{"formula": "RbBC₈(0001) surface", "sg": "P6̄2m, hexagonal", "xc": "r²SCAN+rVV10", "remark": "may be polar", "surface energy σ [J m-2]": 0.35}
{"formula": "Ba₂Si₅N₈(112) surface", "sg": "Pmn2₁, orthorhombic", "xc": "DFT-r2SCAN", "remark": "may be polar", "surface energy σ [J m-2]": 1.91}
{"formula": "TaMn2Fe6", "sg": "I41/amd", "case": "(116) surface", "xc": "DFT-r2SCAN", "surface energy σ [J m-2]": 2.36}
{"formula": "LaNiSb(100) surface", "sg": "F4̄3m, cubic", "case": "NM calculation", "xc": "DFT-r2SCAN", "remark": "may be polar", "surface energy σ [J m-2]": 0.89}
{"formula": "ZrNbFe₄(331) surface", "sg": "F4̄3m, cubic", "xc": "r²SCAN+rVV10", "surface energy σ [J m-2]": 2.91}
{"formula": "K2SnTe5", "sg": "I4/mcm", "case": "(211) surface", "xc": "DFT-r2SCAN", "surface energy σ [J m-2]": 0.28}
{"formula": "CaBe₂As₂(0001) surface", "sg": "P3̄m1, trigonal", "xc": "DFT-r2SCAN", "surface energy σ [J m-2]": 0.56}
{"formula": "AgCu₂SbS₄(102) surface", "sg": "I4̄2m, tetragonal", "xc": "r²SCAN+rVV10", "surface energy σ [J m-2]": 0.50}
{"formula": "Ca3Sc2O6", "sg": "R-3c", "case": "(11-20) surface", "xc": "DFT-r2SCAN", "surface energy σ [J m-2]": 1.01}
{"formula": "pyrite-type magnesium ditelluride(201) surface", "xc": "DFT-r2SCAN", "surface energy σ [J m-2]": 0.42}
{"formula": "Ta₂RuSi(100) surface", "sg": "P4₂/n, tetragonal", "xc": "DFT-r2SCAN", "surface energy σ [J m-2]": 2.30}
{"formula": "Mg3MoN4", "sg": "P-1", "case": "(1-21) surface", "xc": "DFT-r2SCAN", "surface energy σ [J m-2]": 1.12}
{"formula": "Ti₂AlN MAX phase(101̄2) surface", "xc": "DFT-r2SCAN", "surface energy σ [J m-2]": 2.23}
{"formula": "Ni₂Cu(011̄2) surface", "sg": "P3̄m1, trigonal", "xc": "DFT-r2SCAN", "surface energy σ [J m-2]": 2.12}
{"formula": "Cs₆CdBr₆Cl₂(511) surface", "sg": "Fm3̄m, cubic", "xc": "r²SCAN+rVV10", "surface energy σ [J m-2]": 0.20}
{"formula": "B2 TiTc(210) surface", "xc": "DFT-r2SCAN", "surface energy σ [J m-2]": 2.82}